{"compound": "(10-10)-oriented LiAuSn2 surface", "space_group": "P-3m1, no. 164", "system": "11.2 Å thin film", "method": "DFT-LDA", "avg. NN distance r_NN [Å]": 2.642, "film thickness measured between the outermost atomic centers [Å]": 8.967, "minimum distance between any two atoms [Å]": 2.579}
{"compound": "TaReS4", "space_group": "Pm, no. 6", "method": "r2SCAN+rVV10", "average electron effective mass [m₀]": 0.65}
{"compound": "ScPt3", "system": "film, in (111) orientation,, roughly 9 Å in thickness, outermost Sc sites occupied by La", "method": "DFT (PBEsol)", "DOS within ~0.2 eV of E_F [states/eV per atom]": 0.894}
{"compound": "Ru3Rh2NiAl6", "space_group": "C2/m", "system": "neutral Al-on-Ru antisite (8-fold site), 24-atom cell", "method": "AM05", "DOS within ~0.4 eV of E_F [states/eV per atom]": 0.293}
{"compound": "lead zirconate titanate 50/50 (Pb2ZrTiO6)", "space_group": "Pmm2, no. 25", "system": "Sb-on-Pb substitution, 1/8 substitution", "method": "DFT (PBE)", "remark": "doubtful: it includes the strain energy of another functional's geometry", "ΔE_sub [eV]": 1.96}
{"compound": "rock-salt PbTe", "space_group": "Fm-3m", "system": "Sb substituting for Pb, 1 in 16", "method": "DFT (PBEsol)", "lattice parameter a [Å]": 6.432, "average distance from the dopant site to its 6 nearest neighbors [Å]": 3.124, "atomic volume change ΔΩ/Ω_0 [%]": -0.624}
{"compound": "HfZrO4", "space_group": "Pc", "system": "(010) surface, 15.1 Å film", "method": "r2SCAN meta-GGA", "surface energy σ [J m⁻²]": 2.04}
{"compound": "Bi3SbSeSTe4", "system": "nanosheet", "method": "MACE-MPA-0+D3(BJ) (machine-learned potential)", "mixing energy relative to isostructural Bi3SbSe2Te4 and Bi3SbS2Te4 sheets [meV per atom]": 0.927}
{"compound": "Cs3TeF", "space_group": "Pm-3m", "system": "neutral Te vacancy, 35-atom cell", "method": "DFT (PBE)", "average outward breathing displacement of the defect's nearest neighbours [Å]": 0.083, "maximum change in position of a host atom [Å]": 0.100}
{"compound": "FeTi2P2Cl2", "space_group": "Cm, no. 8", "method": "DFT (PBEsol)", "remark": "doubtful", "DOS within ~0.2 eV of E_F [states/eV per atom]": 0.700}
{"compound": "(100)-oriented AlCu surface", "space_group": "C2/m, no. 12", "system": "11.3 Å thin film", "method": "r2SCAN+D3(BJ)", "remark": "doubtful", "DOS within ~0.2 eV of E_F [states/eV per atom]": 0.353}
{"compound": "Sn2Pt2S3Se5", "space_group": "Pm, no. 6", "system": "nanosheet, N = 2 layers", "method": "DFT-LDA", "calculated lowest direct band-gap energy E_dir [eV]": 1.036}